Simulation summary

In₅S₈ (I-4m2, #119), Al_In (4-fold site), sublattice concentration 1/10 by LDA (remark: doubtful: it includes the strain energy of another functional's geometry) => substitution energy -1.11 eV
Ca3Mg3In2Ga, (10-10) film, about 14 Å thick (on the ordered crystal's own axes), with Ba for the outermost Ca by GAM (remark: doubtful) => density of states within about 0.2 eV of the Fermi level 0.626 states/eV per atom
Pd₂Pt₃Te (C2/m, #12) by r2SCAN => volume 16.4 Å³ per atom
Rh₂In₂Sn(100) (P4/mbm, #127), 3.5 Å thick by rev-vdW-DF2 (remark: doubtful: it includes the strain energy of another functional's geometry) => surface energy 1.26 J/m²
Bi3GaO6 (P21/c), S substituting for O (site 2 of 3), 1 in 24 by PBEsol => substitution energy 1.83 eV
ordered In₀.₈Al₀.₂N(010) (Cm, #8), 6.9 Å thick by HISS => electron affinity 4.05 eV
Sr4Pt2Au (R-3m) by PET-OMAD-S (machine-learned potential) => formation energy -0.63 eV per atom
CoNi2Cu3Al6 (Cmmm), neutral Al-on-Cu antisite (next to 8 Al, 3 Cu and 3 Ni), 24-atom cell by HSE06 => density of states within about 0.4 eV of the Fermi level 0.144 states/eV per atom, spin polarisation near the Fermi level -13.27 %, net spin moment of the cell 2.172 μB, largest spin moment on one atom 1.325 μB